Q: What does r2SCAN+rVV10 give for a (01-11) slab of neodymium oxide Nd2O3 in P-3m1, no. 164 (remark: 4f levels left out)?
A: The ionization energy is 5.37 eV.

Q: What does r2SCAN+U give for the (0001) surface of layered LiCoO2 in R-3m (no spin)?
A: The ionization energy is 3.17 eV.